Calculated properties

| Compound | Space group | Theory | Mean distance from the P site to its 3 nearest neighbours [Å] |
|---|---|---|---|
| monoclinic P₂S₃ | #14 | r2SCAN+D3(BJ) | 2.136 |